r2SCAN-D4//ωB97X-D3(BJ) run on gas-phase dissociative electron attachment e⁻ + CoCp(CO)(thf) → Co(CO)(thf)⁻ (as loosely held pieces) + Cp, thf: tetrahydrofuran (remark: not checked against measurements; a ground state's spin is unsure) finished: minimum energy thermochemically required for the reaction at 0 K = 3.05 eV
PBE0-D3(BJ)//ωB97X-D3(BJ) run on gas-phase dissociative ionization e⁻ + TaO(OH)(OtBu)2 → TaO(OtBu)2 + OH⁺ + 2 e⁻ (remark: not checked against measurements) finished: minimum energy thermochemically required for the reaction at 0 K = 18.34 eV